orthorhombic intermetallic La3Pb7(100) surface (space group #65), t_film = 9.5 Å | PBEsol | mean distance to the closest neighbouring atom: 3.267 Å | distance between the top and bottom atomic planes of the slab: 7.754 Å | shortest nearest-neighbor distance: 3.110 Å
rhombohedral Al2SeS (space group #160), sheet, 3-layer | PBE+D3(BJ) | theoretical band-gap energy: 1.51 eV